DFT results

rev-vdW-DF2 predicts that solid Er2(C2H12B2N)6 (C2H12B2N has SMILES [BH3-][N+]([BH3-])(C)C) (molecular crystal, space group Pna21, 4 formula units per primitive cell, an ordered model of a disordered crystal) has a mean Er-B bond length of 2.700 Å, a shortest intermolecular C-H contact of 2.66 Å, a shortest intermolecular H-H contact of 2.13 Å and a shortest intermolecular B-H contact of 2.95 Å.